First-principles data

β-Ca2SiO4 [P21/c, monoclinic], chlorine atom occupying an oxygen lattice site, site 4e at 0.15 0.17 0.14, in the growth that favours it most by r²SCAN with HSE06 band edges => formation energy with Fermi level at valence band top (charge +1) -1.81 eV
CdP2 (cadmium phosphide) [I4122, tetragonal], self-localized hole by DFT-r2SCAN (remark: no self-trapped carrier was found) => trapping energy 0.00 eV
hexagonal BN [P63/mmc, hexagonal], Ge_i diffusion, net charge 0, unpaired electrons: 2 by DFT-HSE06 => migration barrier (within the (0 0 1) plane) 0.03 eV
Li7TaO6 (lithium tantalum oxide) [R3, rhombohedral], lithium vacancy, site 9b at 0.02 0.73 0.56 by r²SCAN with HSE06 band edges (remark: further charges may be stable) => emission width at 300 K (electron capture at charge 0) 0.77 eV